Calculated properties

At the HSE06 level, Y₂Ge₂O₇ (space group P2₁/c, monoclinic) shows a theoretical least direct gap of 5.81 eV.

At the r2SCAN+rVV10 level, YCuIn₂ (space group Cmcm, orthorhombic) shows a density of 7.53 g/cm³, an energy above competing phases of 29 meV/atom, a cohesive energy of 3.89 eV/atom and a states at Fermi level of 0.38 per eV per atom.

At the HSE06+D3 level, InSb₁₅Br₄₈ (space group Cm, monoclinic) shows a net magnetic moment of 0.00 μB/atom.

At the LDA level, a (112̄0)-oriented surface of Nb₅Ga₄ (space group P6₃/mcm, hexagonal) shows a surface energy of 2.50 J/m2.